Calculated properties

B3LYP-D4/C-PCM with no outer waters gives [AsO3(C2H3O2)]2- in aqueous media (tetrahedral, singlet, ligand bound by 1 carboxyl O; ligand, in any protonation state: acetate) a zero point energy EZP of 154.3 kJ/mol and an As coordination number of 4.